DFT results

Q: What does HSE06 hybrid DFT give for Y₄N₂STeSe (P1̄) (P1̄-type order, 60% pairs of dissimilar atoms)?
A: The density is 4.972 g/cm³, the mean distance to the nearest neighbour is 2.406 Å, the lattice constant a is 7.044 Å, the lattice constant b is 7.914 Å and the lattice constant c is 8.013 Å.

Task: estimate the r2SCAN+D3(BJ) result for HfPtS₄ (P3̄m1).
Answer: volume 20.3 Å³/atom

Task: estimate the DFT (PBEsol) result for Ti₃NP (I4/mcm) (remark: without LO-TO splitting).
Answer: top optical phonon 681 cm-1

Task: estimate the PET-OMAD-S (machine-learned potential) result for AgPbSeF (P4/nmm) (+2% biaxial strain parallel to (001), zero out-of-plane strain).
Answer: energy relative to the unstrained cell 7.021 meV/atom and mean in-plane stress, positive in tension 2.704 GPa

Task: estimate the DFT (PBEsol) result for Ir₃Ge (Pm3̄m).
Answer: density of states within about 0.2 eV of the Fermi level 1.041 states/eV per atom, mean Fermi velocity 2.722 10⁵ m/s, shear modulus (Hill average) 127.8 GPa, Young's modulus (Hill average) 336.8 GPa, elastic constant C11 427.4 GPa and elastic constant C12 248.6 GPa

Q: What does DFT-LDA give for Cu4PbSiS4Se2 (Cm) (-1.2% biaxial strain in the (001) plane)?
A: The density of states within about 0.4 eV of the Fermi level is 0.331 states/eV per atom.

Q: What does DFT (PBEsol) give for SrPd₅Ge₂ (Immm) (under biaxial strain of +3.6% in the (001) plane)?
A: The density of states within about 0.2 eV of the Fermi level is 0.425 states/eV per atom, the energy relative to the unstrained cell is 24.59 meV/atom and the mean in-plane stress, positive in tension is 6.189 GPa.

Q: What does PET-OMat-S (machine-learned potential) give for Mg₄Pt₂Ag (R3̄m) (under biaxial strain of -2.4% in the (0001) plane)?
A: The energy relative to the unstrained cell is 10.34 meV/atom and the mean in-plane stress, positive in tension is -3.736 GPa.

Task: estimate the r2SCAN meta-GGA result for Na₂Ni₃O₄ (Immm).
Answer: calculated band gap 0.35 eV

Task: estimate the DFT (PBEsol) result for CoPt5 (Amm2).
Answer: density of states within about 0.2 eV of the Fermi level 1.407 states/eV per atom, spin polarisation near the Fermi level -35.90 % and largest spin moment on one atom 2.135 μB

Q: What does HSE06 hybrid DFT give for Ta2V3W (R-3m) (-2% biaxial strain in the (11-20) plane)?
A: The calculated band gap is 0.00 eV.

Task: estimate the HSE06 hybrid DFT result for AgCuHgGeTe₄ (Ama2).
Answer: density of states within about 0.4 eV of the Fermi level 0.281 states/eV per atom

Q: What does MACE-MPA-0 (machine-learned potential) give for Cd5Hg3Se6Te2 (R3m) (-0.75% uniaxial strain along [1-100])?
A: The energy relative to the unstrained cell is 0.207 meV/atom and the uniaxial stress, positive in tension is -0.273 GPa.

Q: What does HSE06 hybrid DFT give for Mg2PtO4 (Cmmm)?
A: The density is 6.619 g/cm³, the mean distance to the nearest neighbour is 2.045 Å, the lattice constant a is 5.965 Å, the lattice constant b is 8.521 Å, the lattice constant c is 3.037 Å and the mean distance from the Pt site to its 6 nearest neighbours is 2.010 Å.

Task: estimate the HSE06 hybrid DFT result for Ni₅PdGe₃ (Amm2) (remark: doubtful: it relaxed to a cell whose proportions differ from the given one's by over 8%).
Answer: volume 12.3 Å³/atom

Q: What does SevenNet-0 (machine-learned potential) give for Ge₅Si₈C (R3m) (remark: without LO-TO splitting)?
A: The top optical phonon is 541 cm-1.